α-cristobalite SiO2(101) surface with 4.9 single silanol groups per nm², band of the Zr-Cl stretch of Cl bonded to Zr (mixed with the skeletal bend at Hf bonded to five O; one mode per cell) at the reacting site after the step Hf-O-H* + ZrCl4 → Hf-O-ZrCl3* + HCl (earlier: HfCl4 binds at O-H and loses Cl as HCl, then H2O replaces the grafted group's Cl with OH, releasing HCl (three times)), cell area 1.6 nm² by rev-vdW-DF2 (remark: the product may have lower forms) -> mean length of the stretching bonds 2.434 Å
planar-constrained hexagonal h-ZnO doped with Ti on 2.08% of cation sites and charge-balanced by 2.08% cation vacancies, zero pressure, one Zn46TiO48 SQS by r2SCAN+rVV10 -> effective coordination number of Zn 4.4, mean bond length of Zn 2.019 Å, effective coordination number of Ti 4.5, mean bond length of Ti 1.890 Å, effective coordination number of O 4.3, mean bond length of O 2.015 Å
gas-phase dissociative electron attachment e⁻ + AsMe3 → AsMe2⁻ + CH3 by PBE0-D3(BJ)//ωB97X-D3(BJ) (remark: not checked against measurements) -> thermochemical threshold energy at 0 K 2.12 eV
acetylacetone (enol) adsorbed on Si0.5Ge0.5(100), with OH on each dimer's Si and H on its Ge, on alternate sides of the row, coverage 0.82 per nm², reacted: 1 of its O on 1 Si, 1 of its C on 1 Ge, inserted into a surface bond, and in the surface 1 Ge-Si bond opened by HSE06-D3//r2SCAN+rVV10 (remark: not checked against measurements; one random arrangement of the alloy; other products may be lower) -> reactive adsorption energy from the gas (negative if exothermic) -1.03 eV
Nb on Mo's site in free-standing monolayer 2H-MoSe2 by r2SCAN+rVV10 (remark: a lower bound, as the guest's own compounds aren't counted; not checked against measurements) -> formation energy when neutral (Mo-rich, with Nb from bcc Nb) -0.48 eV, formation energy when neutral (Se-rich, with Nb from bcc Nb) -2.53 eV
a-Si3N4 surface bearing 4.3 NH2 groups and 4.3 NH groups per nm², dicarbonyl(methylcyclopentadienyl)(nitrosyl)molybdenum adsorbed on a full inhibitor layer of acetic acid (bound by AcOH + NH2* → C2H3O2* + NH3; 4.3 per nm²), less one molecule per cell,, lateral cell area 1.16 nm², under 10 Pa of gas by transition-state theory on HSE06-D3(BJ)//r2SCAN+rVV10 (remark: not checked against measurements; one patch of a glass that a learned potential made; the slab has a lower form; with estimated vibrations) -> log10 of the equilibrium fractional coverage by the intact molecule, ignoring reactions (250 °C) -6.2
amorphous In-Ga-Zn oxide (In:Ga:Zn = 2:3:1), O vacancy (charge +1) by r²SCAN (remark: not checked against measurements; a learned potential made the glass; such forms are almost never the stable ones; some sites may ionize in a larger cell; some sites aren't minima in HSE06) -> standard deviation of the whole ESR pattern from In, Ga and H hyperfine splittings (mean over 26 sites) 225.5 mT, standard deviation of the whole ESR pattern from In, Ga and H hyperfine splittings (lowest of 26 sites) 11.5 mT, standard deviation of the whole ESR pattern from In, Ga and H hyperfine splittings (highest of 26 sites) 684.0 mT, scatter (1σ) of the standard deviation of the whole ESR pattern from In, Ga and H hyperfine splittings (over 26 sites) 201.1 mT
SH-loss channel giving rearranged [Hf(SH)3]⁻ in gas-phase DEA to Hf(SH)4 by r2SCAN-D4//ωB97X-D3(BJ) (remark: not checked against measurements) -> thermochemical threshold energy at 0 K 0.61 eV
gas-phase reaction BH2(SMe) → BH + MeSH by ωB97M(2)//PBE0-D3(BJ) (remark: not checked against measurements) -> reaction enthalpy at 298 K 457.1 kJ/mol
Nb3Au2 [I4/mmm], DFT-r2SCAN optimised crystal structure by r2SCAN + Boltzmann transport with a constant mean free path (remark: not checked against measurements) -> transverse orbital magnetoresistance Δρ/ρ (averaged over three axes, with field times mean free path at 100 T nm) 1.9 %, transverse orbital magnetoresistance Δρ/ρ (averaged over three axes, with field times mean free path at 1000 T nm) 45 %, longitudinal orbital magnetoresistance Δρ/ρ (averaged over three axes, with field times mean free path at 100 T nm) 1.0 %, longitudinal orbital magnetoresistance Δρ/ρ (averaged over three axes, with field times mean free path at 1000 T nm) 24 %
AlN(0001) with 75% of the surface Al atoms bearing NH2 and 25% bearing NH3, tricarbonyl(1,3-cyclohexadiene)ruthenium adsorbed, 1.00 nm² supercell by HSE06-D3(BJ)//r2SCAN+rVV10 (remark: not checked against measurements; the polar slab has an unscreened field) -> molecular adsorption energy (negative if bound) -0.63 eV
W (110), bare, reaction Hf(NMe2)4 → Hf(NMe2)3* + NMe2* (Hf(NMe2)4 = tetrakis(dimethylamido)hafnium) at a full inhibitor layer of iodoethane (bound by EtI → C2H4* + I* + ½ H2; 2.7 per nm²), lateral cell area 1.48 nm², under 10 Pa of gas by transition-state theory on optB88-vdW//r2SCAN+rVV10 (remark: not checked against measurements; from a constrained structure, not a true saddle; the inhibitors move aside, over an unknown barrier; the product can fall back, so it assumes a further step that takes 1 s; the top may be a constrained point on the way into the layer; with estimated vibrations) -> log10 of the net rate per site in s⁻¹, ignoring competing reactions (150 °C) -9.8, log10 of the net rate per site in s⁻¹, ignoring competing reactions (250 °C) -11.7, log10 of the net rate per site in s⁻¹, ignoring competing reactions (350 °C) -13.0
Cl-passivated Ge(001)-(2×1), reaction GeH4(g) + Cl* → H* + GeH3Cl(g) (exchange with a surface group; the two bonds swap partners) at a surface Ge atom, 2.56 nm² surface cell by RPBE//r2SCAN+rVV10 (remark: not checked against measurements) -> activation barrier (from the adsorbed state) 1.67 eV, transition-state energy (relative to the separated reactants) 1.87 eV, reverse barrier (from the adsorbed products) 1.25 eV, overall barrier (largest rise from any state to a later one, desorption included) 1.87 eV
shorted FeCAP made of (111)-oriented Pca21 Hf0.5Zr0.5O2 and Ru(0001) electrodes, 6 cation planes thick, ordered alloy, hcp Ru strained to fit the film, abrupt single-domain model, polarization counted from cubic fluorite, with W in place of all the outermost cations and 1 O added for each outermost cation at its top interface, polarized toward the top interface, at the interface that the polarization points away from by r2SCAN+rVV10 (remark: not checked against measurements; the film became distorted at an interface) -> distance from the film's outermost cations to the electrode's first plane 2.87 Å, buckling of the electrode's first plane 0.14 Å, Bader charge of the nearer half of the electrode 1.15 e/nm², mean Bader charge of the film's outermost O -1.25 e, greatest height of the film's O beyond its outermost cations 0.95 Å
interstitial In atom in amorphous SiOC with 9% C and no H, most stable site in each amorphous cell, cell-averaged by HSE06 on r2SCAN geometries (remark: not checked against measurements; the glass is a bond-switching model; charge or spin leaves the guest in some cells) -> transition level above valence band (+1/0) 4.47 eV
gas-phase dissociative electron attachment e⁻ + GaMe(OH2) → Ga(OH2) + CH3⁻ by CCSD(T)//ωB97X-D3(BJ) (remark: not checked against measurements) -> thermochemical threshold energy at 0 K 2.63 eV